DFT results

Within hybrid DFT (HSE06), an O vacancy with added H near the interface of amorphous Al2O3 on amorphous InGaZn4O7 (0.1 Å into the amorphous Al2O3 from interface 1) (remark: one site in one model; a metastable level; the glass itself may hold the carrier; the passivant doesn't stay bonded at the defect; includes a wider rearrangement of the stack; its depth differs with its charge; this method missed its lab check) is found to have a trap energy ET − EV for the +2/+1 transition, with respect to the a-InGaZn4O7 valence band of 0.41 eV.
N_O with added H near the a-HfO2/a-InGaZn4O7 interface (z = 0.5 Å into amorphous InGaZn4O7, with z = 0 at interface 1) was studied in HISS (remark: one site in one model; a metastable level in HSE06; the glass itself may hold the carrier; the passivant doesn't stay bonded at the defect; its depth differs with its charge; the same calculation in HSE06 missed its lab check), where its trap energy ET − EV for the +2/+1 transition, with respect to the a-InGaZn4O7 valence band equals 2.44 eV.